First-principles data

## MoCu [P4/mmm], (101) surface, 8.7 Å film
hybrid DFT (HSE06) results
electron work function: 4.89 eV

## Zr3RuZn2 [P-3m1], (10-10) surface, 4.0 Å film
hybrid DFT (HSE06) results
remark: doubtful
electron work function: 3.73 eV

## NiAs-type CoSb [P63/mmc], (11-20) surface, 5.7 Å film
DFT (LDA) results
electron work function: 4.69 eV

## Ni5SnSe2 [I4/mmm, no. 139], free-standing 2D crystal, 1L
TM results
electron work function: 4.74 eV